Calculated properties

Formula & Symmetry & Case & Method & Remark & Result \\
\hline
3C-SiC & F-43m, #216 & vanadium on the Si site, spin-polarized, total moment 1 μB at charge state 0 and 2 μB at charge state -1 & HSE06 + one-dimensional multiphonon theory & other routes probably dominate; depends on where the coupling is taken; such values missed their lab check badly, and real capture can be far faster & direct multiphonon capture cross-section at 300 K (electron capture at charge 0) 3.6e-21 cm²; direct multiphonon capture cross-section at 150 K (electron capture at charge 0) 5.3e-21 cm²; direct multiphonon capture cross-section at 450 K (electron capture at charge 0) 2.9e-21 cm²; direct multiphonon capture coefficient at 300 K (electron capture at charge 0) 7.6e-14 cm³/s; activation energy of the capture cross-section near 300 K (electron capture at charge 0) -0.01 eV \\
monoclinic ZrO2 & - & Pd_Zr, total spin moment of 1 μB in the -1 charge state and 0 μB in the -2 charge state, with a metastable structure in the -1 charge state & r2SCAN + one-dimensional multiphonon theory with HSE06 coupling & the carrier changes its orbital on the way; the host also self-traps holes; from an extrapolated curve; other routes probably dominate; such values missed their lab check badly, and real capture can be far faster & direct multiphonon capture cross-section at 300 K (hole capture at charge -2) 4.2e-15 cm² \\
Si & - & (Zn_Si + Sb_Si) complex, spin-polarized, total moment 1 μB at charge state 0 and 0 μB at charge state -1 & HISS + one-dimensional multiphonon theory with HSE06 coupling & from an extrapolated curve; other routes probably dominate; such values missed their lab check badly, and real capture can be far faster & direct multiphonon capture cross-section at 300 K (electron capture at charge 0) 1.8e-23 cm²; direct multiphonon capture cross-section at 300 K (hole capture at charge -1) 4.9e-15 cm² \\
wurtzite GaN & P63mc & interstitial H next to interstitial N, net spin 0 μB at charge +2 and 1 μB at charge +1 & HSE06 + one-dimensional multiphonon theory & the pair isn't bound at some charges; such values missed their lab check badly, and real capture can be far faster & direct multiphonon capture cross-section at 300 K (hole capture at charge +1) 6e-21 cm²; direct multiphonon capture cross-section at 150 K (hole capture at charge +1) 1.7e-23 cm²; direct multiphonon capture cross-section at 450 K (hole capture at charge +1) 7.7e-20 cm²; direct multiphonon capture coefficient at 300 K (hole capture at charge +1) 6.1e-14 cm³/s; activation energy of the capture cross-section near 300 K (hole capture at charge +1) 0.19 eV \\